Simulation summary

Task: estimate the PBEsol+DMFT at 600 K with a fixed double counting, paramagnetic result for Ga₅MnV in P4/mbm (double counting: fixed, bands: pbesol, kelvin: 600).
Answer: calculated paramagnetic-phase band gap from dynamical mean-field theory 0.0 eV, largest long-time local moment (z component, paramagnetic DMFT) 2.43 μB and largest equal-time local moment ⟨m_z²⟩^(1/2) from dynamical mean-field theory (DMFT) 2.91 μB

Q: What does r²SCAN give for FeZn in P4/nmm?
A: The formation enthalpy is 0.03 eV/atom.

Q: What does r²SCAN give for Li2BaTe2 in I4/mmm?
A: The total magnetic moment per atom is 0.00 μ_B/atom.

Q: What does r²SCAN give for the GaNb₃Si(130) surface in Cmmm?
A: The surface energy γ is 2.62 J/m^2.